{"compound": "uncoated rutile-phase TiO2(110)", "system": "ordered monolayer of the sulfonic acid C12H26O3S (R-SO3H → RSO3* + H*, R = dodecyl, H* on a surface anion), 5.23 molecules per nm², 2 per cell", "method": "r2SCAN+rVV10 on rev-vdW-DF2 geometries", "remark": "not checked against measurements; sensitive to the slab's thickness; not every molecule is bonded to the surface; protons moved, so the layer isn't quite the equation's product", "per-molecule reaction energy ΔE_r (from the uncoated surface and gaseous reactant, ΔE_r < 0 favorable) [eV]": -2.60}